Computed values

Compound	Space group	Theory	Result
Bi₂Te₂S	P2₁/m, No. 11	r2SCAN+rVV10	bulk modulus 35 GPa
fergusonite terbium orthoniobate	-	r²SCAN	mean Bader charge (Tb) 2.27 e; mean Bader charge (Nb) 2.80 e; mean Bader charge (O) -1.27 e